Simulation summary

According to DFT (LDA), Al2CoRh (space group No. 123) ([100] axis strained uniaxially by +0.75%) has a DOS near EF (about ±0.2 eV) of 0.395 states/eV per atom and an average vF of 3.677 10⁵ m/s.
According to DFT-PBE, GeSiO4 (space group P21) (+2% uniaxial strain along [100]) has a V/N of 15.8 Å³/atom.
According to DFT-PBE, FNTa (space group No. 65) has a DOS near EF (about ±0.2 eV) of 0.413 states/eV per atom.
At the SevenNet-0 (machine-learned potential) level, C2N4Nb3W3 (space group No. 8) shows a lowest ω_opt(Γ) (< 0 if imaginary) of 49.17 1/cm.